First-principles data

According to PBEsol, NbWMoSi$_{6}$ (niobium tungsten molybdenum silicide) (Fmm2) (+2.4% biaxial strain in (001), no Poisson relaxation) has a N(E) within ~0.2 eV of E$_{F}$ of 0.303 states/eV per atom, a strain energy per atom of 25.45 meV/atom and a mean in-plane normal stress in the tension-positive convention of 11.84 GPa.

At the r2SCAN level, tetragonal Ti2BiScO6 (P4/mmm, no. 123) shows a N(E) within ~0.2 eV of E$_{F}$ of 0.815 states/eV per atom and a maximum site-projected spin moment of 0.000 μ_B.

According to rSCAN, TaVCo$_{6}$ intermetallic (P$\bar{6}$m2) has a N(E) within ~0.2 eV of E$_{F}$ of 0.784 states/eV per atom.

According to WC, NiCu$_{2}$Al intermetallic (Cmmm) (+3% biaxial strain parallel to (010)) has a N(E) within ~0.2 eV of E$_{F}$ of 0.543 states/eV per atom and a ⟨v$_{F}$⟩ of 4.678 10⁵ m/s.

At the LDA+SOC level, MgPb intermetallic (P$\bar{6}$m2) shows a N(E) within ~0.2 eV of E$_{F}$ of 0.465 states/eV per atom.

According to LDA, MoFe$_{2}$Al intermetallic (Fm$\bar{3}$m) has a N(E) within ~0.2 eV of E$_{F}$ of 0.920 states/eV per atom, a ⟨v$_{F}$⟩ of 1.891 10⁵ m/s, an electron spin polarization in an energy window around E$_{F}$ of 68.88 % and a maximum site-projected spin moment of 0.401 μ_B.

According to r2SCAN, L12 Au$_{3}$Cu (ε_[001] = -1%, uniaxial) (remark: doubtful) has a N(E) within ~0.2 eV of E$_{F}$ of 0.317 states/eV per atom.

According to rSCAN, InAu$_{2}$Sb$_{3}$ (indium gold antimonide) (P3m1) (pressurized to 1.5 GPa) has a N(E) within ~0.2 eV of E$_{F}$ of 0.468 states/eV per atom.

At the r2SCAN level, CuZnO$_{2}$ (copper zinc oxide) (P$\bar{6}$m2) shows a N(E) within ~0.2 eV of E$_{F}$ of 0.246 states/eV per atom, a ⟨v$_{F}$⟩ of 3.561 10⁵ m/s, an electron spin polarization in an energy window around E$_{F}$ of -58.98 % and a maximum site-projected spin moment of 0.632 μ_B.

At the PBE level, γ-MoNi$_{3}$ (sheared by +1.5% between the [010] and [001] axes) shows a N(E) within ~0.2 eV of E$_{F}$ of 0.786 states/eV per atom.

At the LDA level, LiTiO2 (R-3m) shows a N(E) within ~0.2 eV of E$_{F}$ of 0.491 states/eV per atom and a ⟨v$_{F}$⟩ of 3.109 10⁵ m/s.

According to PBE, HfMoCO (P3m1) has a N(E) within ~0.2 eV of E$_{F}$ of 0.386 states/eV per atom and a ⟨v$_{F}$⟩ of 2.396 10⁵ m/s.

At the PBEsol level, AlB2-type YB$_{2}$ shows a N(E) within ~0.2 eV of E$_{F}$ of 0.330 states/eV per atom and a ⟨v$_{F}$⟩ of 6.015 10⁵ m/s.

At the WC level, Li$_{2}$Pt intermetallic (P6/mmm) (lattice parameters set to Li$_{2}$Zn values) shows a N(E) within ~0.2 eV of E$_{F}$ of 0.335 states/eV per atom, a ⟨v$_{F}$⟩ of 6.363 10⁵ m/s and an elastic stiffness c12 of 24.15 GPa.

According to rev-vdW-DF2, ScAlCO (R3m) (at 20 GPa) (remark: doubtful) has a N(E) within ~0.2 eV of E$_{F}$ of 0.094 states/eV per atom.

At the PBEsol level, a two-dimensional structure of ReSeTe shows a N(E) within ~0.2 eV of E$_{F}$ of 1.168 states/eV per atom.

At the LAK level, GaAl (C2/m) (+3% biaxial strain in the (001) plane) (remark: doubtful: the k-mesh, or the interpolation on it, may be too coarse) shows a N(E) within ~0.2 eV of E$_{F}$ of 0.346 states/eV per atom.

According to PBE, Al$_{6}$SiGe (P$\bar{6}$m2) (ε_[1$\bar{1}$00] = +3%, uniaxial) (remark: doubtful: the k-mesh, or the interpolation on it, may be too coarse) has a N(E) within ~0.2 eV of E$_{F}$ of 0.445 states/eV per atom.

At the LDA level, Hf$_{2}$RuNiSi$_{2}$ (hafnium ruthenium nickel silicide) (R$\bar{3}$m) (remark: doubtful) shows a N(E) within ~0.2 eV of E$_{F}$ of 0.288 states/eV per atom.

At the PBEsol level, Al (Im-3m) shows a N(E) within ~0.2 eV of E$_{F}$ of 0.428 states/eV per atom and a ⟨v$_{F}$⟩ of 16.08 10⁵ m/s.

At the PBEsol level, Os$_{2}$N$_{3}$F$_{3}$ (C2) shows a N(E) within ~0.2 eV of E$_{F}$ of 0.295 states/eV per atom.

According to PW91, CaCdAlSi$_{2}$ (calcium cadmium aluminum silicide) (P3m1) (lattice parameters set to SrCdAlSi$_{2}$ values) has a N(E) within ~0.2 eV of E$_{F}$ of 0.385 states/eV per atom.

At the RPBE level, Mo$_{2}$RhPt intermetallic (Pmm2) (+1.6% biaxial strain in (100), no Poisson relaxation) shows a N(E) within ~0.2 eV of E$_{F}$ of 0.922 states/eV per atom.

According to PBE, VSnS4 (P2/m) has a N(E) within ~0.2 eV of E$_{F}$ of 0.454 states/eV per atom, an electron spin polarization in an energy window around E$_{F}$ of 63.29 % and a maximum site-projected spin moment of 0.822 μ_B.

At the PBEsol level, VFe$_{3}$N (vanadium iron nitride) (P4/mmm) (remark: doubtful) shows a N(E) within ~0.2 eV of E$_{F}$ of 0.954 states/eV per atom, an electron spin polarization in an energy window around E$_{F}$ of -8.36 % and a maximum site-projected spin moment of 2.228 μ_B.

At the PBEsol level, CsNbSe$_{3}$ (cesium niobium selenide) (Pm$\bar{3}$m) shows a N(E) within ~0.2 eV of E$_{F}$ of 0.456 states/eV per atom.

According to r2SCAN, AlCu intermetallic (R$\bar{3}$m) has a N(E) within ~0.2 eV of E$_{F}$ of 0.299 states/eV per atom.

According to r2SCAN, MnFePt intermetallic (P3m1) (remark: not the ground state) has a N(E) within ~0.2 eV of E$_{F}$ of 0.581 states/eV per atom, a ⟨v$_{F}$⟩ of 4.667 10⁵ m/s, an electron spin polarization in an energy window around E$_{F}$ of -42.14 % and a maximum site-projected spin moment of 3.492 μ_B.

At the PBEsol level, Ta$_{2}$NbC$_{3}$ (tantalum niobium carbide) (Immm) (ε_[100] = -2.4%, uniaxial) shows a N(E) within ~0.2 eV of E$_{F}$ of 0.310 states/eV per atom, a strain energy per atom of 10.49 meV/atom and a uniaxial normal stress (compression negative) of -12.83 GPa.

At the r2SCAN level, Cu3Au-type La$_{3}$In (+2% biaxial strain parallel to (110)) shows a N(E) within ~0.2 eV of E$_{F}$ of 1.381 states/eV per atom, a strain energy per atom of 5.641 meV/atom and a mean in-plane normal stress in the tension-positive convention of 1.387 GPa.

At the PW91+SOC level, a two-dimensional structure of NiTe (nickel telluride) shows a N(E) within ~0.2 eV of E$_{F}$ of 0.910 states/eV per atom.

At the LAK level, Zr$_{2}$CSi (Pmmn) shows a N(E) within ~0.2 eV of E$_{F}$ of 0.209 states/eV per atom.